Computed values

tetragonal Cd1 Ge2 Tm2 (P4/mbm) by r2SCAN with spin–orbit coupling (remark: The undoped crystal's own electrons and holes change the coefficient by 10 μV/K or more up to 10²¹ per cm³ at 300 K, up to 10²¹ at 600 K and up to 10²¹ at 900 K, and the second set's often at heavier doping and lower temperature too. Those values, of which some even have their sign reversed, hang on the overlap, and on giving electrons and holes the same relaxation time. r2SCAN can close a real gap. In the DFT code and without spin-orbit coupling, HSE06 gives these bands no gap) → undoped Seebeck coefficient at 300 K in the density-of-states scattering model -3 uV/K, undoped Seebeck coefficient at 600 K in the density-of-states scattering model 0 uV/K, undoped Seebeck coefficient at 900 K in the density-of-states scattering model 4 uV/K
orthorhombic Hf1 Pb1 S3 (Pnma) by HSE06 with spin–orbit coupling → undoped Seebeck coefficient at 900 K in the density-of-states scattering model -191 uV/K
tetragonal F1 Sb3 Sr5 (I4/mcm) by HSE06 with spin–orbit coupling → undoped Seebeck coefficient at 600 K in the density-of-states scattering model 605 uV/K, undoped Seebeck coefficient at 900 K in the density-of-states scattering model 384 uV/K
monoclinic Ni1 P2 Se6 (C2) by HSE06 with spin–orbit coupling → undoped Seebeck coefficient at 300 K in the density-of-states scattering model 860 uV/K, undoped Seebeck coefficient at 600 K in the density-of-states scattering model 424 uV/K, undoped Seebeck coefficient at 900 K in the density-of-states scattering model 255 uV/K
trigonal Mg2 P2 Zn1 (P3m1) by HSE06 with spin–orbit coupling → undoped Seebeck coefficient at 900 K in the density-of-states scattering model -396 uV/K
Ba2MgAsP (Cmc21) by HSE06 with spin–orbit coupling → undoped Seebeck coefficient at 900 K in the density-of-states scattering model -740 uV/K
rhombohedral S2 Ti1 (R-3m) by r2SCAN with spin–orbit coupling (remark: The undoped crystal's own electrons and holes change the coefficient by 10 μV/K or more up to 10¹⁹ per cm³ at 300 K, up to 10²⁰ at 600 K and up to 10²⁰ at 900 K, and the second set's often at heavier doping and lower temperature too. Those values hang on the gap, and on giving electrons and holes the same relaxation time. r2SCAN usually makes a gap too narrow. HSE06 gives these bands a gap of 0.61 eV) → undoped Seebeck coefficient at 300 K in the density-of-states scattering model 251 uV/K, undoped Seebeck coefficient at 600 K in the density-of-states scattering model 161 uV/K, undoped Seebeck coefficient at 900 K in the density-of-states scattering model 134 uV/K
orthorhombic Bi2 Te3 (Fmm2) by HSE06 with spin–orbit coupling → undoped Seebeck coefficient at 300 K in the density-of-states scattering model -326 uV/K, undoped Seebeck coefficient at 600 K in the density-of-states scattering model -207 uV/K, undoped Seebeck coefficient at 900 K in the density-of-states scattering model -158 uV/K
monoclinic Mg1 P1 Te3 (C2/m) by r2SCAN with spin–orbit coupling (remark: The undoped crystal's own electrons and holes change the coefficient by 10 μV/K or more up to 10¹⁸ per cm³ at 900 K, and the second set's often at heavier doping and lower temperature too. Those values hang on the gap, and on giving electrons and holes the same relaxation time. r2SCAN usually makes a gap too narrow. HSE06 gives these bands a gap of 1.44 eV) → undoped Seebeck coefficient at 600 K in the density-of-states scattering model -563 uV/K, undoped Seebeck coefficient at 900 K in the density-of-states scattering model -402 uV/K
D024 TiPt3 by r2SCAN with spin–orbit coupling (remark: The undoped crystal's own electrons and holes change the coefficient by 10 μV/K or more up to 10²¹ per cm³ at 300 K, up to 10²¹ at 600 K and up to 10²¹ at 900 K, and the second set's often at heavier doping and lower temperature too. Those values, of which some even have their sign reversed, hang on the overlap, and on giving electrons and holes the same relaxation time. HSE06 gives these bands no gap) → undoped Seebeck coefficient at 300 K in the density-of-states scattering model 2 uV/K, undoped Seebeck coefficient at 600 K in the density-of-states scattering model 10 uV/K, undoped Seebeck coefficient at 900 K in the density-of-states scattering model 21 uV/K
orthorhombic ordered Mg0.25Cd0.75Te (Amm2) by r2SCAN with spin–orbit coupling → undoped Seebeck coefficient at 900 K in the density-of-states scattering model -739 uV/K
tetragonal ordered Hg0.5Zn0.5Se (I-42d) by HSE06 with spin–orbit coupling → undoped Seebeck coefficient at 600 K in the density-of-states scattering model -761 uV/K, undoped Seebeck coefficient at 900 K in the density-of-states scattering model -499 uV/K
half-Heusler ErNiSb by r2SCAN with spin–orbit coupling (remark: The undoped crystal's own electrons and holes change the coefficient by 10 μV/K or more up to 10¹⁹ per cm³ at 600 K and up to 10²⁰ at 900 K, and the second set's often at heavier doping and lower temperature too. Those values hang on the gap, and on giving electrons and holes the same relaxation time. In the DFT code and without spin-orbit coupling, HSE06 gives these bands a gap of 0.42 eV) → undoped Seebeck coefficient at 300 K in the density-of-states scattering model 541 uV/K, undoped Seebeck coefficient at 600 K in the density-of-states scattering model 267 uV/K, undoped Seebeck coefficient at 900 K in the density-of-states scattering model 171 uV/K
tetragonal Bi1 Cu1 O1 Te1 (P4/nmm) by r2SCAN with spin–orbit coupling (remark: The undoped crystal's own electrons and holes change the coefficient by 10 μV/K or more up to 10²⁰ per cm³ at 300 K, up to 10²⁰ at 600 K and up to 10²¹ at 900 K, and the second set's often at heavier doping and lower temperature too. Those values, of which some even have their sign reversed, hang on the overlap, and on giving electrons and holes the same relaxation time. r2SCAN can close a real gap. HSE06 gives these bands a gap of 0.20 eV) → undoped Seebeck coefficient at 300 K in the density-of-states scattering model -67 uV/K, undoped Seebeck coefficient at 600 K in the density-of-states scattering model -56 uV/K, undoped Seebeck coefficient at 900 K in the density-of-states scattering model -46 uV/K
orthorhombic Mg6 Si1 Sn2 (Immm) by HSE06 with spin–orbit coupling → undoped Seebeck coefficient at 300 K in the density-of-states scattering model 117 uV/K, undoped Seebeck coefficient at 600 K in the density-of-states scattering model 25 uV/K, undoped Seebeck coefficient at 900 K in the density-of-states scattering model -16 uV/K
SrCaSi (Pnma) by r2SCAN with spin–orbit coupling (remark: The undoped crystal's own electrons and holes change the coefficient by 10 μV/K or more up to 10¹⁸ per cm³ at 600 K and up to 10¹⁹ at 900 K, and the second set's often at heavier doping and lower temperature too. Those values, of which some even have their sign reversed, hang on the gap, and on giving electrons and holes the same relaxation time. r2SCAN usually makes a gap too narrow. HSE06 gives these bands a gap of 0.86 eV) → undoped Seebeck coefficient at 600 K in the density-of-states scattering model -582 uV/K, undoped Seebeck coefficient at 900 K in the density-of-states scattering model -388 uV/K